{"compound": "Ge4Si7C", "space_group": "R3", "system": "neutral Si vacancy (site 5 of 5), 24-atom cell, from the pure elements", "method": "MACE-MPA-0 (machine-learned potential)", "defect formation enthalpy ΔHf [eV]": 1.42}
{"compound": "ordered PtSe1.6Te0.4", "space_group": "P-1", "system": "point defect Sb_Se (site 1 of 4), 1/16 substitution", "method": "rVV10", "ΔE_sub [eV]": 0.03}
{"compound": "CuPdO2", "space_group": "R-3m", "method": "PBEsol", "D(E) averaged from about 0.4 eV below to about 0.4 eV above EF [states/eV per atom]": 0.772}
{"compound": "Ga2IrZr", "space_group": "Cmcm", "system": "neutral point defect Ga_Ir, 32 atoms per supercell, pure elements as reference", "method": "LDA", "remark": "doubtful: it includes the strain energy of another functional's geometry", "defect formation enthalpy ΔHf [eV]": 0.70}
{"compound": "Ta4Cr3", "space_group": "P6/mmm", "system": "neutral Ta vacancy (14-fold site), 28-atom cell, Cr-rich", "method": "MS0", "remark": "doubtful: it includes the strain energy of another functional's geometry", "defect formation enthalpy ΔHf [eV]": 3.51}
{"compound": "Sn2Zn", "space_group": "Fm-3m", "method": "HSE06", "remark": "doubtful", "D(E) averaged from about 0.4 eV below to about 0.4 eV above EF [states/eV per atom]": 0.266}
{"compound": "Al5AsTe4", "space_group": "Immm", "method": "LDA", "E_f [eV/atom]": -0.26}
{"compound": "Ni5Ge", "space_group": "Cmmm", "system": "(100) surface, 3.5 Å film", "method": "r²SCAN", "specific surface energy [J/m2]": 2.20}
{"compound": "PtCo2Fe", "system": "(100) surface slab, roughly 7 angstroms thick", "method": "HSE06", "total magnetic moment per atom [μ_B/atom]": 1.89}
{"compound": "InY3Bi4O12", "space_group": "P1", "method": "r²SCAN", "remark": "doubtful", "harmonic mean of the directional hole effective masses [mₑ]": 4.041}
{"compound": "CaI2", "space_group": "R-3m", "system": "neutral point defect Ca_i, supercell of 36 atoms", "method": "r2SCAN+D3(BJ)", "maximum change in position of a host atom [Å]": 0.083}
{"compound": "MgFe2MnN", "space_group": "P4/mmm", "method": "HSE06", "total magnetic moment per atom [μ_B/atom]": 1.69}
{"compound": "GaRbH", "space_group": "C2/m", "method": "SOGGA", "average volume per atom [Å³/atom]": 23.1}
{"compound": "ZnAuCsSe2", "space_group": "C2/m", "system": "neutral point defect Vac_Zn, supercell of 30 atoms", "method": "r²SCAN", "avg. 1NN radial relaxation around the defect (+ outward, − inward) [Å]": 0.086, "maximum change in position of a host atom [Å]": 0.147}
{"compound": "(10-10) Ru4Zr3Sc surface", "space_group": "R-3m", "system": "5.3 Å thick", "method": "HSE06", "remark": "doubtful: it includes the strain energy of another functional's geometry", "specific surface energy [J/m2]": 2.60}
{"compound": "MgCaSbI", "space_group": "R-3m", "method": "r2SCAN+D3(BJ)-ATM+SOC", "theoretical electronic band gap [eV]": 1.66}
{"compound": "MnNaRb2O4", "space_group": "P21/m", "system": "point defect N_O (site 1 of 3), 1/16 substitution", "method": "HSE06", "ΔE_sub [eV]": 4.12}
{"compound": "BaIr2Ga9", "space_group": "P6/mmm", "system": "neutral Ir vacancy, 24-atom cell", "method": "vdW-DF", "D(E) averaged from about 0.4 eV below to about 0.4 eV above EF [states/eV per atom]": 0.342}
{"compound": "La2RhSi3", "space_group": "P6/mmm", "system": "neutral Rh vacancy, 24-atom cell", "method": "r2SCAN+SOC", "D(E) averaged from about 0.4 eV below to about 0.4 eV above EF [states/eV per atom]": 0.448}
{"compound": "SnCaTeO6", "space_group": "P312", "method": "MACE-MPA-0+D3(BJ) (machine-learned potential)", "C44 [GPa]": 46.77, "Voigt-Reuss-Hill Poisson ratio ν_VRH": 0.284, "longitudinal acoustic velocity (polycrystalline average) [km/s]": 5.813, "transverse sound velocity vt of the polycrystalline aggregate [km/s]": 3.194, "Debye temperature (elastic) [K]": 443.7}
{"compound": "Cu4Sr2GeAs3", "space_group": "C222", "system": "point defect Hf_Sr, 1/6 substitution", "method": "HSE06", "remark": "doubtful: it includes the strain energy of another functional's geometry", "ΔE_sub [eV]": 1.61}
{"compound": "PdMg3Ca2", "space_group": "R-3m", "system": "point defect Zn_Mg, x_Zn = 16.7%", "method": "r²SCAN", "lattice parameter a [Å]": 5.890, "c lattice constant [Å]": 14.18, "mean dopant-site bond length (CN = 12) [Å]": 3.155, "volumetric strain based on volume per atom [%]": -4.165}
{"compound": "CaScTaIr2", "space_group": "I-4m2", "system": "(100) surface, 4.3 Å film", "method": "optB88-vdW", "D(E) averaged from about 0.2 eV below to about 0.2 eV above EF [states/eV per atom]": 1.086}
{"compound": "La4Ag2As4SO", "space_group": "Cm", "method": "HSE06", "theoretical electronic band gap [eV]": 0.63}